Computed values

At the r²SCAN level, CsLa(SeO₃)₂ [C2/c] shows an electron mass (at 16° from the normal to the bc plane) of 1.2 m_e, an electron mass (at 16° from c) of 4.4 m_e and an electron mass (along b) of 9.6 m_e.
According to r²SCAN, Li₄InSbO₆ [C2] has an electron mass (along b) of 0.44 m_e, an electron mass (at 5° from the normal to the bc plane) of 0.45 m_e and an electron mass (at 5° from c) of 0.52 m_e.
At the r²SCAN level, AgZnGaF₆ [P3̄1c] shows an electron mass (in the ab plane) of 0.49 m_e and an electron mass (along c) of 0.52 m_e.
According to r²SCAN+rVV10, Ce2NiSiI2 [P3m1] has an electron mass (in the ab plane) of 4.0 m_e and an electron mass (along c) of 47 m_e.
According to r²SCAN, Ca₄MgSi₂N₆ [Fddd] has an electron mass (along c) of 0.43 m_e, an electron mass (along a) of 0.47 m_e and an electron mass (along b) of 0.62 m_e.
According to r²SCAN, LiAcRuH6 [P-6m2] has an electron mass (in the ab plane) of 2.0 m_e and an electron mass (along c) of 0.67 m_e.
At the r²SCAN+U level, FeAlTeO6 [P-31c] shows an electron mass (in the ab plane) of 4.4 m_e and an electron mass (along c) of 44 m_e.
According to r²SCAN+rVV10, C₁₄H₁₇FN₂O₂S [P2₁] has an electron mass (along b) of 3.6 m_e and an electron mass (along a) of 7.2 m_e.
At the r²SCAN level, G-type praseodymium disilicate shows an electron mass (at 17° from c) of 0.83 m_e, an electron mass (at 17° from the normal to the bc plane) of 1.1 m_e and an electron mass (along b) of 1.3 m_e.
According to r²SCAN+U, BaNi(PO₄)₂ [P3̄] has an electron mass (in the ab plane) of 13 m_e and an electron mass (along c) of 20 m_e.
According to r²SCAN, Li₄Sc₃PuSe₈ [R3̄m] has an electron mass (in the ab plane) of 3.5 m_e and an electron mass (along c) of 15 m_e.
According to r²SCAN+rVV10, K4ScPu3S8 [R-3m] has an electron mass (in the ab plane) of 6.0 m_e.
At the r²SCAN+rVV10 level, K3In3SnBr8 [R-3m] shows an electron mass (in the ab plane) of 0.41 m_e and an electron mass (along c) of 1.2 m_e.
At the r²SCAN level, Ca₂Bi₂O₂Se₃ [C2/m] shows an electron mass (at 8° from the normal to the bc plane) of 0.20 m_e, an electron mass (along b) of 0.43 m_e and an electron mass (at 8° from c) of 2.1 m_e.
According to r²SCAN, CaPb₂PuO₆ [P2₁/c] has an electron mass (at 4° from a) of 5.1 m_e, an electron mass (at 4° from the normal to the ab plane) of 15 m_e and an electron mass (along b) of 29 m_e.
According to r²SCAN+rVV10, ZnMnIn₄S₈ [Cm] has an electron mass (along b) of 0.21 m_e, an electron mass (at 5° from c) of 0.22 m_e and an electron mass (at 5° from the normal to the bc plane) of 0.24 m_e.
According to r²SCAN, alpha-quartz-type aluminum phosphate has an electron mass (in the ab plane) of 0.52 m_e and an electron mass (along c) of 0.51 m_e.
At the r²SCAN level, YSF (yttrium fluorosulfide) [R3̄m] shows an electron mass (in the ab plane) of 0.64 m_e and an electron mass (along c) of 0.71 m_e.
At the r²SCAN level, K2ZnP2O7 [P42/mnm] shows an electron mass (in the ab plane) of 0.46 m_e and an electron mass (along c) of 0.66 m_e.
At the r²SCAN level, Sr₂CdIrO₆ [C2/m] shows an electron mass (at 17° from the normal to the ab plane) of 2.3 m_e, an electron mass (along b) of 4.6 m_e and an electron mass (at 17° from a) of 4.9 m_e.
According to r²SCAN+rVV10, Cs₂PaI₂Br₄ [C2/m] has an electron mass (along a) of 4.3 m_e and an electron mass (along b) of 11 m_e.
According to r²SCAN+rVV10, TiSbO₃Cl [C2/m] has an electron mass (along b) of 0.80 m_e and an electron mass (at 4° from a) of 6.1 m_e.
At the r²SCAN+rVV10 level, BiTiAsO₅ [P1̄] shows an electron mass (at 19° from [101]) of 0.91 m_e, an electron mass (at 6° from [10−1]) of 2.1 m_e and an electron mass (at 5° from the normal to the ac plane) of 2.5 m_e.
According to r²SCAN+U, KBe₂MoF₈ [R3̄] has an electron mass (in the ab plane) of 25 m_e.